Calculated properties

Task: estimate the binary-encounter-Bethe (BEB) theory on G0W0 levels//ωB97X-D3(BJ) result for gaseous ZrHCl (name: chlorohydridozirconium) (remark: not checked against measurements).
Answer: total electron-impact ionization cross section at 50 eV 10.0 Å², total electron-impact ionization cross section at 70 eV 10.0 Å², total electron-impact ionization cross section at 100 eV 9.38 Å², total electron-impact ionization cross section at 200 eV 7.06 Å², total electron-impact ionization cross section at 500 eV 3.99 Å² and total electron-impact ionization cross section at 1000 eV 2.38 Å²

Task: estimate the ωB97M-V/SMD//B3LYP-D4 result for the second transition state in the aqueous oxidation of the Si-H bond of Si(OH)3-H by ClO⁻ (3 further explicit waters, etchant at 1 mol/L, multistep oxidation; at this point: H-O forms, Si-H breaks and O-Cl breaks).
Answer: Si-H Wiberg bond order (bond to the leaving group) 0.56, intrinsic atomic orbital charge on the central Si 1.69 e and intrinsic atomic orbital charge on the leaving H -0.21 e

Task: estimate the spin-polarized r2SCAN+rVV10 on geometries relaxed without spin result for a shorted capacitor of tetragonal (P4mm) PbZr0.5Ti0.5O3 (001) between V(001) electrodes (17 cation planes thick, ending in (Zr,Ti)O2, ordered alloy, bcc V strained to fit the film, abrupt single-domain model) (remark: the same calculation in HSE06 missed its lab check; the electrode is strained by up to 5.3%; carriers spilled into the film in r2SCAN+rVV10, so barriers and fields reflect a pinned band edge, not the interface; electrons in the film probably pin an interface's barrier).
Answer: electron barrier (interface that the polarization points away from) 0.10 eV, electron barrier (interface that the polarization points toward) -0.17 eV, hole barrier (interface that the polarization points away from) 2.70 eV and hole barrier (interface that the polarization points toward) 2.96 eV

Q: What does ωB97X-D3(BJ) give for the oxidative addition reaction RuCl₂(CO)₂ + CH₃CH₂I → Ru(C₂H₅)Cl₂I(CO)₂ in the gas phase (remark: a species has a lower, rearranged form)?
A: The C-I distance (broken bond, in the product) is 2.92 Å, the C-I Mayer bond order (broken bond, in the product) is 0.14, the Ru-C distance (new bond in the product) is 2.12 Å, the Ru-C Mayer bond order (new bond in the product) is 0.80, the Ru-I distance (new bond in the product) is 2.70 Å and the Ru-I Mayer bond order (new bond in the product) is 0.87.

Task: estimate the ωB97M-V/SMD//B3LYP-D4 result for the aqueous cleavage of the Si-O bond of Si(CH3)2(OH)-OSi(OH)3 (a cluster model of a low-k organosilicate) by F⁻ with NH4⁺ (3 further explicit waters, etchant at 1 mol/L, its parts already together, associative path) (remark: this method missed its lab check).
Answer: electronic energy of the reactant complex relative to the separated reactants -71.5 kJ/mol, electronic energy of the first transition state relative to the separated reactants (Si-F forms) -9.5 kJ/mol, electronic energy of the intermediate relative to the separated reactants (adduct) -30.6 kJ/mol, electronic energy of the second transition state relative to the separated reactants (Si-O breaks and H transfer) -2.3 kJ/mol and electronic energy of the product complex relative to the separated reactants -38.5 kJ/mol

Task: estimate the DD-PBE0 on HSE06 geometries result for an Ir atom occupying a Ti lattice site (IrTi) in antiferrodistortive strontium titanate (charge +2, spin 3/2, about C1 symmetry, nucleus: O with 2 Ti at 1.91 to 2.01 Å and 2 Sr at 2.70 to 2.72 Å, 4.31 Å from the atom with the most spin, mean of 6 alike) (remark: some of the distortion may be the host's own).
Answer: isotropic ¹⁷O hyperfine coupling a -0.32 MHz, axial ¹⁷O hyperfine coupling b (A∥ = a + 2b) -0.55 MHz, quadrupole coupling eQVzz/h of ¹⁷O -0.89 MHz and net spin on the atom (in its Voronoi cell) 0.008 electrons

Task: estimate the r2SCAN+rVV10 result for Mg substituting for Cu at the Al-terminated θ-CuAl₂(001)/bilayer graphene coincidence interface (one solute atom per 1.08 nm², matched at 3:20 surface cells, rotated by 15°, graphene strained by 3.5% and -0.4%) (remark: not checked against measurements; an idealized interface, with no sites tried inside the graphene; a lower, rearranged form isn't counted; may depend strongly on the coverage; a lower, rearranged form on a fracture surface isn't counted).
Answer: free-surface segregation energy from a substitutional site in bulk CuAl2 (negative if bound) (solute on the graphene fracture surface) 1.14 eV

Task: estimate the ωB97M-V/SMD//B3LYP-D4 result for the fourth transition state in the aqueous cleavage of the Si-O bond of SiF3-OAl(OH)2(H2O) (a cluster model of a silicate of Al) by HF with H3O⁺ (3 further explicit waters, etchant at 1 mol/L, its parts already together, associative path; at this point: 2 H transfers).
Answer: Si-O Wiberg bond order (bond to the leaving group) 0.45, intrinsic atomic orbital charge on the central Si 1.98 e and intrinsic atomic orbital charge on the leaving O -0.85 e